* bare AlN(10-10), band of the symmetric C-H stretch of CH3 bonded to Si (2 modes per cell) at the reacting site after the step SiMe3(NMe2) → SiMe3* + NMe2*, 0.9 nm² supercell: GGA-PBEsol (remark: not checked against measurements; the product may have lower forms) out-of-plane IR intensity per cell 21 km/mol
* gaseous dichlorobis(cyclopentadienyl)titanium (TiCp2Cl2), Cl atom (bonded to Ti; one of 2 alike), free molecule: r2SCAN on r2SCAN+rVV10 geometries ground-state QTAIM charge of Cl -0.62 e, Q_Bader of Cl (final state, incl. core-hole charge) 0.05 e
* isolated Co adatom on one pseudomorphic Co layer grown on Cu(100): transition-state theory on PBEsol (remark: not checked against measurements; the added element's arrangement is assumed) single-path hopping rate in the most favourable direction at 25 °C 0.020 s⁻¹, single-path hopping rate in the most favourable direction at 100 °C 14 s⁻¹, single-path hopping rate in the most favourable direction at 250 °C 26000 s⁻¹, single-path hopping rate in the most favourable direction at 400 °C 1.7e+06 s⁻¹
* solid Cu(S2CNMe2)2, molecular crystal, space group C2/c, 4 formula units per primitive cell: rev-vdW-DF2 volumetric mass density 1.799 g/cm³, cell edge length parallel to the unique axis 19.305 angstrom, wavenumber of the lowest-lying optical phonon at the Brillouin zone center 16 cm-1
* amorphous multicomponent oxide with In, Ga and Zn cations in a mole ratio of 4:2:3, Zn atom (neighbours O at 1.90, 1.97, 2.04 and 2.15 Å; H at 1.72 Å; nearest metal Zn at 2.76 Å; 1.72 Å from the defect) at interstitial H (charge 0; as H on metal; nearest metals Zn at 1.7 Å, In at 2.4 Å, Zn at 3.0 Å, In at 3.2 Å and Zn at 3.2 Å): r2SCAN meta-GGA (remark: a learned potential made the glass; the structure isn't a minimum in HSE06; the isotropic part lacks core polarization; this form is never the stable one in HSE06) ⁶⁷Zn isotropic hf coupling -83.0 MHz, smallest-magnitude ⁶⁷Zn A-tensor principal component -64.0 MHz, ⁶⁷Zn hyperfine coupling A_yy (intermediate-magnitude principal value) -80.0 MHz, largest-magnitude principal component of the zinc-67 hyperfine interaction -105 MHz
* heavily doped InGaZnO₄ (R3m) in which 3.1×10²¹ niobium atoms per cm³ replace 25% of the zinc atoms, periodically doped crystal, Ga and Zn segregated by layer, neutral dopants, cell held at the pristine r2SCAN size and shape, no spin-orbit interaction: HSE06 on r2SCAN geometries (remark: not checked against measurements) impurity potential seen by electrons 2.69 eV from E_C at a crystal momentum transfer of 1.12 Å⁻¹ (rms matrix element × V_cell) 22 eV Å³
* tetragonal MoSi₂ (I4/mmm), Co dopant on a Mo site: GGA-PBEsol (remark: it's magnetic in only some functionals) on-site magnetic moment of the Co point defect, component along the net moment of the supercell 0.00 Bohr magnetons
* the reaction CH3C(C)O* → CH3CC* + O* on Ru/Si-terminated CsCl-type RuSi(110): harmonic transition-state theory on RPBE//rev-vdW-DF2 (remark: the barrier may be far too high, as the path may not begin at the reactant's lowest pose) log10 k_fwd (s⁻¹) at 200 °C 4.0, log10 k_fwd (s⁻¹) at 300 °C 5.7, log10 k_fwd (s⁻¹) at 400 °C 6.8, log10 of the backward rate constant in site⁻¹ s⁻¹ at 300 °C and unit coverages 6.0
* Rh(CH₂CHCH₂)₃* → Rh(CH₂CHCH₂)₂* + CH₂CHCH₂* over the Si-terminated (011) facet of RhSi (MnP-type structure, b < a < c): harmonic transition-state theory on r2SCAN+rVV10//rev-vdW-DF2 (remark: the same calculation in rev-vdW-DF2 missed its lab check on barriers; no saddle, and the path may rise further) log10 k_fwd (s⁻¹) at 200 °C 9.6, log10 k_fwd (s⁻¹) at 300 °C 10.2, log10 k_fwd (s⁻¹) at 400 °C 10.6, log10 of the backward rate constant in site⁻¹ s⁻¹ at 300 °C and unit coverages -10.6, log10 of the reactive sticking probability at 300 °C 0.0
* hydroxylated m-ZrO₂(-111) slab carrying 4.5 bridging OH per nm², reaction HfCp2Me2 → Hf(C5H5)2Me* + Me* (HfCp2Me2 = bis(cyclopentadienyl)dimethylhafnium), 1.33 nm² surface unit cell: ωB97M-V//r2SCAN+rVV10 (remark: not checked against measurements) reaction energy to the adsorbed products relative to the separated reactants (annealed surface) -1.40 eV
* amorphous multicomponent oxide with In, Ga and Zn cations in a mole ratio of 1:1:2, Zn atom (bonded to 4 O at 1.95 to 2.08 Å), undefected host, quenched structure no. 6: r2SCAN meta-GGA (remark: such values missed their lab check; a learned potential made the glass) ⁶⁷Zn C_Q 17.2 MHz, electric field gradient asymmetry parameter 0.88
* amorphous multicomponent oxide with In, Ga and Zn cations in a mole ratio of 4:1:1, O atom (bonded to 2 In and 2 Ga; 3.82 Å from the defect) at interstitial H (charge -1; as H on metal; nearest metals In at 1.9 Å, In at 2.2 Å, In at 2.5 Å, In at 2.6 Å and Zn at 3.2 Å): r2SCAN meta-GGA (remark: not checked against measurements; a learned potential made the glass; usually not the lowest form at this charge; includes a lasting rearrangement of the glass; without the cell's charged background, about 0.2 eV higher per unit of positive charge; with the core hole its sign may differ) ΔE_B(O 1s, initial state) with respect to the pristine-film O average 0.03 eV, initial-state O 1s core-level shift (CLS) from the same atom's binding energy in the pristine structure 0.08 eV
* clean rutile TiO₂(110), Hf atom (in C6H18HfN3; bonded to 3 N, and to 3 O of the surface) of the adsorbed product of the step Hf(NMe2)4 → Hf(NMe2)3* + NMe2*, surface coverage 0.87 nm⁻²: PBEsol ΔSCF on r2SCAN+rVV10 geometries (remark: its lab check passed, but had no case like this; its calibration, in a metal, may not carry over; the product may have lower forms; less sure for a transition metal in a compound) BE(Hf 4f7/2) relative to E_vac of the surface prior to adsorption (single-line experimental calibration) 21.29 eV
* adsorbed CH₃O on the (110) surface of molybdenum, 1.12 nm² surface supercell: rev-vdW-DF2 WF at 11.6 per nm² 2.31 eV, Δq_Bader per adsorbate (mean, negative for electron gain) at 11.6 nm⁻² -0.62 e, WF at 12.5 per nm² 2.63 eV, Δq_Bader per adsorbate (mean, negative for electron gain) at 12.5 nm⁻² -0.61 e
* ZrCl₄ on a free-standing WS₂ monolayer, molecular adsorption, coverage 0.72 nm⁻²: RPBE-D3//r2SCAN+rVV10 (remark: not checked against measurements) binding energy to the surface (negative if bound) -0.52 eV
* gaseous HfH, name: hafnium monohydride: binary-encounter-Bethe (BEB) theory on Hartree-Fock orbitals with an ωB97M-V threshold (remark: not checked against measurements; its ionization threshold is unsure; Hartree-Fock's electronic state may differ from DFT's) total cross section for ionization by electron impact at 8 eV 0.451 Å², total cross section for ionization by electron impact at 10 eV 1.59 Å², total cross section for ionization by electron impact at 12 eV 2.61 Å², total cross section for ionization by electron impact at 15 eV 4.05 Å², total cross section for ionization by electron impact at 20 eV 5.57 Å², total cross section for ionization by electron impact at 30 eV 6.83 Å²
* amorphous In-Ga-Zn oxide (In:Ga:Zn = 1:2:1), O atom (neighbours Ga at 1.87 Å (which has 5 O), Zn at 1.92 Å (4 O), In at 2.04 Å (5 O); 2.71 Å from the defect) at an O vacancy (charge 0; the missing O was bonded to 1 In and 2 Ga; nearest metals In at 1.6 Å, Ga at 1.7 Å, Ga at 2.1 Å, Ga at 3.5 Å and Ga at 3.7 Å): r2SCAN with a full core hole (remark: such values missed their lab check; a learned potential made the glass) O K-edge absorption onset shift relative to the same atom without the defect -0.77 eV, O K-edge XANES centroid shift (same atom, with defect minus without) 0.75 eV
* a-InGaO (In:Ga = 3:1), Ga atom (bonded to 5 O; to 4 O without the defect; 3.59 Å from the defect) at an O vacancy holding one H (charge -1; as H on metal; the missing O was bonded to 2 In and 1 Ga; nearest metals In at 2.0 Å, In at 2.0 Å, In at 3.4 Å, In at 3.4 Å and In at 3.5 Å): r2SCAN meta-GGA (remark: such values missed their lab check; a learned potential made the glass; metals trap two of the electrons, and in HSE06 such forms are almost never as stable as charge +1) C_Q(⁷¹Ga) -5.4 MHz, electric field gradient asymmetry parameter 0.60
* monoclinic HfO₂ (P2₁/c), Si dopant on a Hf site neighboring a N dopant on an O site, charge 0, spin 1/2, on the O site with 4 Hf at a mean 2.20 Å, about C1 symmetry, nucleus: O with 3 Hf at 2.04 to 2.12 Å, 3.16 Å from the atom with the most spin: r2SCAN on HSE06 geometries (remark: this charge is never the stable one) ¹⁷O nuclear quadrupole coupling e²Qq/h -0.58 MHz, net unpaired spin inside the atomic Voronoi polyhedron 0.016 electrons
* gas-phase electron-impact dissociative ionization e + IrF₂ → IrF⁺ + F + 2e: r2SCAN-D4//ωB97X-D3(BJ) (remark: not checked against measurements) 0 K thermochemical threshold energy 14.26 eV
* elementary step Ir(CO)₃* → Ir(CO)₂* + CO* on IrAl(110) with mixed Al/Ir termination: rev-vdW-DF2 (remark: this method missed its lab check) E_a from the adsorbed reactant 0.12 eV
* amorphous multicomponent oxide with In, Ga and Zn cations in a mole ratio of 2:3:1, In atom (bonded to 6 O at 2.09 to 2.41 Å), undefected host, quenched structure no. 2: r2SCAN meta-GGA (remark: such values missed their lab check, which had only other elements; a learned potential made the glass) ¹¹⁵In C_Q -249 MHz, electric field gradient asymmetry parameter 0.37
* a bilayer of α-In2Se3-type In2S3 (fourfold side up) on α-In2Se3-type In2S3 (fourfold side down) sliding from AbBcA BaCcB to AbBcA CbAaC stacking, sites lettered from the bottom, anions in capitals: optB86b-vdW (remark: not checked against measurements; a layer's own planes slip at some shifts, so it may keep its form only by symmetry; sensitive to the choice of valence shells) Frenkel-Kontorova shear soliton energy 0.748 eV/nm, tensile-type domain boundary energy (Frenkel-Kontorova) 1.325 eV/nm, FK-model width of a tensile domain boundary 6.00 nm
* the gas-phase silylation AlH(CH3)2 + Si2H6 → Al(SiH3)(CH3)2 + SiH4: r2SCAN-D4//ωB97X-D3(BJ) (remark: not checked against measurements) ΔH_r(T = 298 K) -2.5 kJ mol⁻¹